Computed values

At the HSE06 (partly with r2SCAN force constants) + T-matrix and Boltzmann transport level, substitutional Zr on the C site (Zr_C) in 4H-carborundum (4H polytype, quasi-cubic (k) C site, charge +2, Zr relaxed off the site, no free-carrier scattering, averaged over directions) (remark: the same calculation in r2SCAN missed its lab check on dopants that give free carriers; the defect's scattering is probably a little low; from a small supercell, whose images affect the defect strongly) shows a κ_L at room temperature with 1 × 10¹⁷ defects/cm³ of 467 W/m-K, a phonon thermal conductivity at room temperature and a defect density of 1 × 10¹⁸ cm⁻³ of 436 W/m-K, a phonon contribution to the thermal conductivity at room temperature with 1 × 10¹⁹ defects per cm³ of 295 W/m-K and a lattice thermal conductivity at room temperature for a defect concentration of 1 × 10²⁰ cm⁻³ of 117 W/m-K.